First-principles data

Compound  Space group  Method  Result
Al₂NiCo  Pm  PBEsol  a 4.310 angstrom; b 2.766 angstrom; lattice parameter c 8.094 angstrom; ρ_calc 5.925 g/cm3; average nearest-neighbour interatomic distance 2.417 angstrom; cell angle beta (conventional cell) 94.72 degrees
ordered Cs₀.₅Rb₀.₅Os₂O₆  I4̄m2  PBEsol  a 7.151 angstrom; lattice parameter c 10.11 angstrom; ρ_calc 7.525 g/cm3; average nearest-neighbour interatomic distance 2.028 angstrom